DFT results

| compound | system | functional | remark | result |
|---|---|---|---|---|
| vacancy-compensated Er-doped Pca2₁ ZrO2, Er on 6.25% of cation sites and vacancies on 1.56% of O sites | (001) film at +2% biaxial strain, one quasi-random Zr30Er2O63 cell, uniform polarization reversal through the tetragonal structure | GGA-PBEsol | not checked against measurements; the tetragonal structure is no minimum here, so the path may pass by others | ferroelectric switching barrier 34.6 meV per formula unit; total energy change on polarization reversal with the dopant configuration frozen 10.2 meV per formula unit; c-axis spontaneous polarization, half the polarization change on switching 42.4 μC/cm2 |
| polar orthorhombic Hf0.5Zr0.5O2 (space group Pca2_1) with 12.5% of the cations replaced by Y and 6.25% of the anions replaced by F | stress-free, one quasi-random Hf14Zr14Y4O60F4 cell, uniform polarization reversal through the tetragonal structure | GGA-PBEsol | not checked against measurements; the tetragonal structure is distorted | ferroelectric switching barrier 41.3 meV per formula unit; total energy change on polarization reversal with the dopant configuration frozen 2.2 meV per formula unit; c-axis spontaneous polarization, half the polarization change on switching 47.4 μC/cm2 |
| wurtzite AlN co-doped with In (16.7% of cation sites) and Y (16.7% of cation sites) | stress-free, one quasi-random Al32In8Y8N48 cell, uniform polarization reversal through the layered hexagonal structure | GGA-PBEsol | not checked against measurements | ferroelectric switching barrier 221.0 meV per formula unit; total energy change on polarization reversal with the dopant configuration frozen -0.2 meV per formula unit; c-axis spontaneous polarization, half the polarization change on switching 116.5 μC/cm2 |
| vacancy-compensated Er-doped Pca2₁ Hf0.5Zr0.5O2, Er on 6.25% of cation sites and vacancies on 1.56% of O sites | (111) film at -2% biaxial strain, one quasi-random Hf15Zr15Er2O63 cell, uniform polarization reversal with the polar and spacer layers swapping roles | GGA-PBEsol | not checked against measurements | ferroelectric switching barrier 42.3 meV per formula unit; total energy change on polarization reversal with the dopant configuration frozen 19.0 meV per formula unit; c-axis spontaneous polarization, half the polarization change on switching 53.3 μC/cm2 |
| Pca2_1 HfO2:(Al,Y) with 3.12% Al and 3.12% Y on the cation sublattice and 1.56% charge-compensating V_O on the O sublattice | stress-free, one quasi-random Hf30AlYO63 cell, lowest unconstrained path found for polarization reversal in 32 formula units | r²SCAN+rVV10 | not checked against measurements | ferroelectric switching barrier 44.9 meV per formula unit |
| wurtzite ZnO with Ca on 8.33% of the cation sites | (0001) film at +1% biaxial strain, one quasi-random Zn44Ca4O48 cell, lowest unconstrained path found for polarization reversal in 48 formula units | r²SCAN | not checked against measurements | ferroelectric switching barrier 50.0 meV per formula unit |
| Mg-doped wurtzite BeO with Mg on 25% of cation sites | stress-free, one quasi-random Be36Mg12O48 cell, lowest unconstrained path found for polarization reversal in 48 formula units | r²SCAN+rVV10 | not checked against measurements | ferroelectric switching barrier 42.9 meV per formula unit |
| orthorhombic Pca2_1 Hf0.5Zr0.5O2:Sr (3.12% of cation sites) with compensating vacancies on 1.56% and additional uncompensated vacancies on 1.56% of the O sites | stress-free, one quasi-random Zr16Hf15SrO62 cell, uniform polarization reversal with oxygen crossing the cation planes, through Pbcm | LDA | not checked against measurements | ferroelectric switching barrier 140.8 meV per formula unit; total energy change on polarization reversal with the dopant configuration frozen 7.9 meV per formula unit; c-axis spontaneous polarization, half the polarization change on switching 65.9 μC/cm2 |